First-principles data

r2SCAN predicts that CaMg2N2O8 (P-3) has a crystallographic density Dx of 2.646 g/cc, an average nearest-neighbour interatomic distance of 1.525 Å, a unit cell dimension a of 4.768 Å, a lattice parameter c of 7.799 Å and a ⟨d⟩ from the N site to its 4 NNs of 1.366 Å.
HSE06 gives AlGa3O4 (C2) a ΔHf of -1.83 eV/atom.
PBEsol gives Mg5HgO6 (P-6m2) a volume of 12.4 Å³/atom.
r2SCAN predicts that Ta3Mo2WB6 (C2) has a lowest q = 0 optical phonon frequency ν_opt (minus sign if imaginary) of 151.8 cm-1.
r2SCAN gives La2Rh3Zn (R-3m) a volume of 18.9 Å³/atom.
r2SCAN predicts that Rb2AcBiS4 (P2/m) has a ΔHf of -1.56 eV/atom.
LDA gives RuZn2 (P4/mmm) (remark: without LO-TO splitting) a highest optical phonon frequency at Γ of 293 cm-1.
r2SCAN gives BeZn3S2Se2 (Cmm2) (remark: without LO-TO splitting) a highest optical phonon frequency at Γ of 468 cm-1.
PBEsol+U gives AgCuZnSiSe4 (I-4) (-1% biaxial strain parallel to (100)) a theoretical smallest direct gap of 0.529 eV.
r2SCAN gives Rb2ZrCl6 (R-3) (remark: doubtful: it includes the strain energy of another functional's geometry) a ΔHf of -2.29 eV/atom.
PBEsol predicts that Zn2Sn2S3Se (Cm) has a total (electronic + ionic) dielectric constant of 14.7.
HSE06 predicts that SrIrSn (P4/nmm) has a bulk modulus B0 of 57 GPa.
HSE06 predicts that Ti3Pt4 (I4/mmm) (ε_[100] = +0.8%, uniaxial) has a lowest q = 0 optical phonon frequency ν_opt (minus sign if imaginary) of 64.99 cm-1.
PET-OMAD-S (machine-learned potential) gives Au2AgZn (Pm) a bulk modulus B0 of 135 GPa.
PBEsol predicts that PbSb2O6-type CaSb2O6 (P-31m) (-3% biaxial strain parallel to (0001)) has an electron effective mass m* of 0.41 mₑ.
HISS predicts that Bi2S2Te (I4/mmm) has an average DOS within approximately ±0.2 eV of the Fermi level of 0.182 states/eV per atom.
r2SCAN predicts that FrCs3CuBr3 (Amm2) has a frequency of the highest optical mode at Γ in the computed cell of 78.10 cm-1 and an energy relative to the composition-weighted average of Fr4CuBr3 and Cs4CuBr3 in their Cmmm forms of -0.075 meV per atom.
LDA predicts that AuCd-type MoPt (-2.4% biaxial strain parallel to (010)) has an average DOS within approximately ±0.2 eV of the Fermi level of 0.785 states/eV per atom, a ⟨vF⟩ of 3.445 10⁵ m/s, an E_strain of 34.93 meV per atom and a mean in-plane stress σ∥ (positive = tensile) of -15.75 GPa.
PBEsol predicts that MgSc2C (R-3m) (keeping the MgSc2O lattice) has an average DOS within approximately ±0.2 eV of the Fermi level of 0.807 states/eV per atom, a ⟨vF⟩ of 2.532 10⁵ m/s, an intraband plasma frequency ωp (isotropic average) of 3.191 eV, an intraband plasma energy for polarisation parallel to the basal plane of 3.796 eV, an intraband plasma frequency ωp (E ∥ c) of 1.310 eV and a ρ0λ averaged over transport directions of 14.61 10⁻¹⁶ Ω m².
PBEsol predicts that Cd3Mg2SeTe4 (I-4m2) has a ΔHf of -0.62 eV/atom.
HSE06 predicts that cooperite (PtS) (-2.4% biaxial strain parallel to (110)) (remark: without LO-TO splitting) has a highest optical phonon frequency at Γ of 500 cm-1.
r2SCAN predicts that ScTaB4 (P6/mmm) (keeping the ScVB4 lattice) (remark: doubtful) has an intraband plasma frequency ωp (E ∥ c) of 3.815 eV.
r2SCAN gives Cd2Hg3S3Se2 (Imm2) (under biaxial strain of +2.4% in the (001) plane, other dimensions fixed) a lowest q = 0 optical phonon frequency ν_opt (minus sign if imaginary) of 22.08 cm-1.
LDA predicts that ZrVGe (I4/mmm) has an average DOS within approximately ±0.4 eV of the Fermi level of 0.659 states/eV per atom.